First-principles data

formula  case  method  remark  result
amorphous HfO2 with 6.7 OH per nm²  HfCl4 adsorbed on a full inhibitor layer of isopropanol (bound by iPrOH + OH* → C3H7O* + H2O; 5.0 per nm²), 1.19 nm² cell  transition-state theory on optB88-vdW//r2SCAN+rVV10  not checked against measurements; one patch of a glass that a learned potential made; with estimated vibrations  log10 of the rate constant of molecular desorption in s⁻¹ (150 °C) 10.5; log10 of the rate constant of molecular desorption in s⁻¹ (250 °C) 11.7; log10 of the rate constant of molecular desorption in s⁻¹ (350 °C) 12.4
methylated amorphous SiO2 (a model of SiOCH), with 2.8 Si-CH3 and 1.4 OH per nm², carrying the product of O-H* + CoCp2 → O-Co(C5H5)* + CpH  reaction Co(C5H5)* + H2 → CoH* + CpH, 10 Pa gas pressure, 1.45 nm² cell  transition-state theory on r2SCAN+rVV10  not checked against measurements; one patch of a glass that a learned potential made; the precursor's own reaction is doubtful; the slab may have a lower form  Arrhenius activation energy of desorption of the gaseous product (250 °C) 1.72 eV; log10 of the prefactor of desorption of the gaseous product in s⁻¹ (250 °C) 18.2; log10 of the rate constant of desorption of the gaseous product in s⁻¹ (250 °C) 1.7
bare TiN(100)  reaction C2H5S* → C2H5* + S* at a full inhibitor layer of diethyl sulfide (bound by Et2S → C2H5S* + C2H5*; 2.2 per nm²), 1.78 nm² cell  transition-state theory on r2SCAN+rVV10  this method missed its lab check on layers' densities and losses; the reference surface relaxed to a lower form; with estimated vibrations  Arrhenius activation energy of the forward reaction (250 °C) 1.56 eV; log10 of the prefactor of the forward reaction in s⁻¹ (250 °C) 13.5; log10 of the rate constant of the forward reaction in s⁻¹ (250 °C) -1.5; log10 of the forward rate per site in s⁻¹, ignoring the reverse reaction (250 °C) -1.5
clean tungsten (110) surface  reaction HfCl4 → HfCl3* + Cl* at a full inhibitor layer of (tert-butyl)(dimethylamino)dimethylsilane (bound by SiMe2(tBu)(NMe2) → SiC8H20N* + ½ H2; 2.0 per nm²), simulation cell cross-section 1.48 nm²  rev-vdW-DF2//r2SCAN+rVV10  not checked against measurements; the inhibitors move aside, over an unknown barrier  reaction energy (from the separated reactants to the adsorbed products) -0.73 eV